Calculated properties

1. hafnium digermanide, (001) surface slab, around 9 angstroms thick, outermost hafnium swapped out for lutetium: SCAN mean density of states in a window of roughly ±0.2 eV centred on E_F 0.450 states/eV per atom